With DFT (PBEsol), we obtain for Ru2Rh4In5Ga in I4mm (remark: without LO-TO splitting) an ω$_{max}$(Γ) of 233 cm-1.

Calculations on IrNiSn$_{4}$ in R$\bar{3}$m, #166 with PET-OMat-S (machine-learned potential) (remark: without LO-TO splitting) yield an ω$_{max}$(Γ) of 170 cm-1.

Calculations on ordered Sc$_{0.4}$In$_{0.4}$Ga$_{0.2}$N in C2/m, #12 with PET-OMat-S (machine-learned potential) (remark: without LO-TO splitting) yield an ω$_{max}$(Γ) of 575 cm-1.

Calculations on Rh2AlSi2 in P-3m1 with MACE-MPA-0 (machine-learned potential) (remark: without LO-TO splitting) yield an ω$_{max}$(Γ) of 346 cm-1.